| Crystal | Case | Functional | Remark | Result |
|---|---|---|---|---|
| thermal ALD of MoSi2 on Si-terminated tetragonal MoSi2(112) from MoF6, then SiH3CH3 | doses: 10 Pa for 2 s then 100 Pa for 10 s, with 5 s purges | a mean-field microkinetic model on r²SCAN+rVV10//rev-vdW-DF2 (worse than guessing on published processes) | this model missed its lab check; some by-products' volatility is assumed; saturation is unsure, as dense layers rebuild the surface; no growth of MoSi2; that may be false, as this functional puts deposition too far uphill; not yet steady | net Mo gain per ALD cycle at a substrate temperature of 100 °C 0.00 atoms/nm²; net Si gain per ALD cycle at a substrate temperature of 100 °C -0.023 atoms/nm² |
| thermal atomic layer deposition of Mo on Mo(110) from MoBr4 and CH3CH2OH, with MoBr4 dosed first | doses: 10 Pa for 2 s then 100 Pa for 10 s, with 5 s purges | a mean-field microkinetic model on r²SCAN+rVV10//rev-vdW-DF2 (worse than guessing on published processes) | this model missed its lab check; no growth of Mo; that may be false, as this functional puts deposition too far uphill | net Mo gain per ALD cycle at a substrate temperature of 200 °C 0.00 atoms/nm²; net Mo gain per ALD cycle at a substrate temperature of 300 °C 0.00 atoms/nm²; net Mo gain per ALD cycle at a substrate temperature of 400 °C 0.00 atoms/nm² |
| Mo3Si film grown by thermal ALD from sequential MoO2Cl2 and SiH4 exposures, in that order, on Si-terminated Mo3Si(110) | doses: 10 Pa for 2 s then 100 Pa for 10 s, with 5 s purges | a mean-field microkinetic model on r²SCAN+rVV10//rev-vdW-DF2 (worse than guessing on published processes) | this model missed its lab check; some by-products' volatility is assumed; saturation is unsure, as dense layers rebuild the surface; no growth of Mo3Si, with solid SiO2 favoured; that may be false, as this functional puts deposition too far uphill | net Mo gain per ALD cycle at a substrate temperature of 200 °C 0.00 atoms/nm²; net Si gain per ALD cycle at a substrate temperature of 200 °C 0.00 atoms/nm²; net Mo gain per ALD cycle at a substrate temperature of 300 °C 0.00 atoms/nm²; net Si gain per ALD cycle at a substrate temperature of 300 °C 0.00 atoms/nm²; net Mo gain per ALD cycle at a substrate temperature of 400 °C 0.00 atoms/nm²; net Si gain per ALD cycle at a substrate temperature of 400 °C 0.00 atoms/nm² |